Simulation summary

formula & symmetry & method & remark & energy of formation [eV/atom] \\
\hline
Ti$_4$ZnAlN$_2$ & P-6m2 & PET-OMat-S (machine-learned potential) & - & -1.13 \\
Ti2TaWN4 & I4/mmm & MACE-MPA-0 (machine-learned potential) & - & -1.16 \\
NbIrAl2 & P4/mmm & r²SCAN-L & - & -0.67 \\
HfTiWN$_3$ & I4mm & MACE-MPA-0 (machine-learned potential) & - & -1.23 \\
VSn2S5Se & P3m1 & PBEsol & doubtful: it includes the strain energy of another functional's geometry & -0.48 \\
ordered In$_{0.25}$Ga$_{0.75}$Te$_{0.25}$Se$_{0.25}$S$_{0.5}$ & #8 & HSE06+D3(BJ) & - & -0.61 \\
KLuTe2 & R-3m & BEEF-vdW & doubtful: it includes the strain energy of another functional's geometry & -1.32 \\
SrPdCl$_6$ & R-3m & PBEsol & - & -1.22 \\
Ba3CaSn2Bi2 & Fmmm & PBEsol & - & -0.71 \\
PdIn2F6 & Fm-3m & r2SCAN & - & -1.67 \\
Li$_2$Be$_2$PBi & P4mm & PET-OMat-S (machine-learned potential) & - & -0.24 \\
BaSe3 & P4/mbm & r2SCAN & - & -1.14 \\